Calculated properties

| Compound | Symmetry | System | Functional | m_h* (harmonic average over directions) [m0] |
|---|---|---|---|---|
| In4Ga2Se5S | P3m1, No. 156 | external pressure of 8 GPa | rev-vdW-DF2 | 0.292 |
| HfSn4Se10 | P-3m1, No. 164 | +0.5% (0001) biaxial strain | r²SCAN+rVV10 | 0.804 |